DFT results

## Mg2Sc2Zr in I4/mmm, (101) surface, 9.5 Å film
r²SCAN results
average distance from each atom to its closest neighbor: 3.080 Å
slab thickness d between the centres of the outermost atoms: 8.876 Å
smallest interatomic separation: 3.021 Å

## elemental selenium in #19
r²SCAN+D3(BJ) results
lattice parameter along the a axis: 6.387 Å
lattice parameter b: 7.377 Å
cell parameter along the c axis: 10.88 Å

## CoIn5 in I4/mcm, (100) surface, 3.5 Å film
MS-B86bl results
work function Φ: 3.64 eV

## zircon-type scandium orthoarsenate
PET-MAD-S 1.6 (machine-learned potential) results
mean atomic volume: 11.6 Å^3/atom